DFT results

DD-PBE0 on HSE06 geometries run on wurtzite GaN (space group P63mc), interstitial Rh, charge +2, spin 1/2, about Cs symmetry, nucleus: Ga with 4 N at 1.82 to 2.07 Å and 1 Rh at 2.29 Å, 2.29 Å from the atom with the most spin (remark: the isotropic part lacks core polarization) finished: isotropic hyperfine parameter a(⁶⁹Ga) = -29.3 MHz, axial hyperfine coupling constant b of ⁶⁹Ga (with A∥ = a + 2b) = 1.53 MHz